DFT results

compound  symmetry  system  theory  remark  highest phonon wavenumber at q = 0 (without LO–TO splitting) [cm^-1]
tetragonal HfTiAg intermetallic  #129  -  MACE-MPA-0 (machine-learned potential)  without LO-TO splitting  267
trigonal TiSn3S3Se5  #156  +1.6% uniaxial deformation along [1-100], cell otherwise fixed  rVV10  without LO-TO splitting  300
tetragonal Mn3FeAl4 intermetallic  #123  -  HSE03  doubtful: it relaxed to a cell whose proportions differ from the given one's by over 8%; without LO-TO splitting  321
trigonal Ta2CN  #156  biaxial ε∥ = -3%, (0001) plane  DFT-r2SCAN  without LO-TO splitting  710
hexagonal Sc2PBi  #194  -  DFT-HSE06  without LO-TO splitting  293
monoclinic Mg2La2CuAgP4  #8  -  MACE-MPA-0 (machine-learned potential)  without LO-TO splitting  303
monoclinic CsVBr6 (cesium vanadium bromide)  #12  -  DFT-PBEsol  without LO-TO splitting  217
trigonal NbWSi2C4  #156  -  PET-OMAD-S (machine-learned potential)  without LO-TO splitting  776
Sr4PbTeSe4  I4/m  -  DFT-PBEsol  without LO-TO splitting  151
tetragonal CuHg2BS4  #82  +1.5% [100] uniaxial strain  DFT-PBEsol  without LO-TO splitting  611
Sc3In  P63/mmc  on the lattice of Ti3In  PET-OMAD-S (machine-learned potential)  without LO-TO splitting  324
tetragonal Al5N2As3  #119  -  PET-OMat-S (machine-learned potential)  without LO-TO splitting  559